DFT results

## Zr3TaRu4 (space group R-3m)
DFT (r2SCAN) results
Zr–Ru nearest-neighbor distance: 2.73 Å
Ta–Ru nearest-neighbor distance: 2.75 Å

## Sc3Au (space group Immm)
DFT (r2SCAN) results
small-sphere absorption in water over the 400–700 nm range: 23 μm²/μm³
small-sphere absorption in water over the 700–1350 nm range: 6.7 μm²/μm³

## ordered Sn0.2Ge0.8Te0.8Se0.2 (space group R3m), Sn-119 Mossbauer data
r2SCAN+rVV10 results
isomer shift (IS) at the Sn site relative to CaSnO3 or SnO2: 3.39 mm/s
quadrupole splitting (QS) at the Sn site: 0.32 mm/s
EFG Vzz (Sn): -3.88 ×10²¹ V/m²
ηQ(Sn): 0.00

## Cs3SbS3 (space group P213)
r2SCAN+rVV10 results
average volume of cesium atoms by Bader partitioning: 39.4 Å^3
average volume of antimony atoms by Bader partitioning: 33.9 Å^3
average volume of sulfur atoms by Bader partitioning: 37.9 Å^3

## YMnRuGe2 (space group I-4m2)
DFT (r2SCAN) results
bulk modulus K: 126 GPa

## LaPmO2Cl2 (space group P4mm)
DFT (r2SCAN) results
in-plane (ab) electron effective mass: 0.67 mₑ
electron effective mass along [001]: 1.3 mₑ

## Y4O(NO3)(OH)9 (space group P21)
r2SCAN shifted to the HSE06 gap results
static index of refraction (electronic only): 1.69
electronic dielectric constant: 2.85
refractive index n (λ = 589 nm): 1.71
Δn (long-wavelength limit): 0.071
birefringence at a wavelength of 589 nm: 0.076
constringence: 56

## SnS (space group P-1)
r2SCAN+rVV10 results
∂Eg/∂p: -316 meV/GPa
calculated dE_g/d ln V: 6.26 eV
calculated dE_g^dir/d ln V: 5.90 eV
bulk modulus: 19.8 GPa
observed: SnS (alpha): bulk modulus = 36.6 GPa

## C5H5AgClN5O4 (space group P-1)
r2SCAN with spin–orbit coupling results
SOC-induced valence-band spin splitting: 0.00 meV
coefficient α of the SOC-induced valence-band spin splitting: 0.00 eV Å
conduction band spin-splitting energy: 0.00 meV
coefficient α of the linear-in-k spin splitting in the conduction band: 0.00 eV Å

## La11Pt4In9 (space group Cmmm)
DFT (r2SCAN) results
N(EF) with SOC: 0.61 per eV per atom

## CuAs (space group P63/mmc)
DFT (r2SCAN) results
bandwidth of hyperbolic dispersion: 0.00 eV
absorptive part ε2 of the interband dielectric function averaged from 800 to 2500 nm: 46

## TaCrSi2 (space group Pbam)
DFT (r2SCAN) results
N(EF) with SOC: 0.55 per eV per atom
cohesion energy calculated with SO coupling: 5.44 eV per atom

## C15H16Cl4S2Sn (space group C2/c)
r2SCAN+rVV10 results
hole mass 6° off [101]: 0.55 mₑ
hole eff. mass (b direction): 3.8 mₑ
hole eff. mass (28° from a): 11 mₑ

## CdHfBr6 (space group P-31c)
r2SCAN+rVV10 shifted to the HSE06 gap results
static index of refraction (electronic only): 2.03
electronic dielectric constant: 4.10
refractive index n (λ = 589 nm): 2.10
Δn (long-wavelength limit): 0.033
birefringence at a wavelength of 589 nm: 0.042
constringence: 18

## PuVCl6 (space group C2/m)
r2SCAN+U+rVV10 results
EFG Vzz (V): 5.06 ×10²¹ V/m²
ηQ(V): 0.38
magnitude of e²qQ/h at the V site: 6.36 MHz
V NQR frequency ν_NQR (highest line): 1.34 MHz

## Sc4IrGa12 (space group Im-3m)
DFT (r2SCAN) results
Ir–Ga nearest-neighbor distance: 2.45 Å
nearest-neighbour Ga–Ga distance: 2.69 Å
Sc–Ga nearest-neighbor distance: 2.94 Å